Calculated properties

- W2LuYN6 in No. 15: SevenNet-l3i5 (machine-learned potential) transverse sound velocity vt of the polycrystalline aggregate 2.218 km/s, Debye temperature (elastic) 295.8 K